According to r²SCAN, MgNiN in P4/mmm has a shear modulus of 78 GPa and a Young's modulus of elasticity of 197 GPa. At the GGA-PBE level, HoPd2Ge2 in I4/mmm shows a shear modulus of 32.5 GPa and a Young's modulus of elasticity of 89 GPa.